r2SCAN+rVV10 predicts that CaGaBi₂ (P4/mmm) has an interband ε2 (0.5 eV) of 51, an interband ε2 (0.75 eV) of 60, an interband ε2 (1 eV) of 55, an interband ε2 (1.25 eV) of 35, an interband ε2 (1.5 eV) of 32 and an interband ε2 (2 eV) of 18.
r2SCAN meta-GGA predicts that La₈NiSn₂ (C2/m) has an interband ε2 (0.5 eV) of 79, an interband ε2 (0.75 eV) of 54, an interband ε2 (1 eV) of 39, an interband ε2 (1.25 eV) of 33, an interband ε2 (1.5 eV) of 26 and an interband ε2 (2 eV) of 21.
r2SCAN meta-GGA gives Sc2PdZn3 (Fmmm) an interband ε2 (0.5 eV) of 88, an interband ε2 (0.75 eV) of 58, an interband ε2 (1 eV) of 37, an interband ε2 (1.25 eV) of 23, an interband ε2 (1.5 eV) of 22 and an interband ε2 (2 eV) of 11.
r2SCAN meta-GGA predicts that Hf₂FeZn (P4/mmm) has an interband ε2 (3 eV) of 18 and an interband ε2 (5 eV) of 9.2.
r2SCAN+rVV10 predicts that Y₄N₃ (R-3m) has an interband ε2 (0.5 eV) of 18, an interband ε2 (0.75 eV) of 25, an interband ε2 (1 eV) of 22, an interband ε2 (1.25 eV) of 19, an interband ε2 (1.5 eV) of 10 and an interband ε2 (2 eV) of 3.7.
r2SCAN meta-GGA gives Cu3Ga (Pm-3m) an interband ε2 (0.5 eV) of 38, an interband ε2 (0.75 eV) of 15, an interband ε2 (1 eV) of 4.7, an interband ε2 (1.25 eV) of 2.7, an interband ε2 (1.5 eV) of 3.4 and an interband ε2 (2 eV) of 12.
r2SCAN meta-GGA predicts that Sr2Cu15Zn2 (R-3m) has an interband ε2 (3 eV) of 8.3 and an interband ε2 (5 eV) of 4.3.
r2SCAN meta-GGA gives YAuPb (F-43m) an interband ε2 (0.5 eV) of 8.7, an interband ε2 (0.75 eV) of 11, an interband ε2 (1 eV) of 12, an interband ε2 (1.25 eV) of 15, an interband ε2 (1.5 eV) of 25 and an interband ε2 (2 eV) of 31.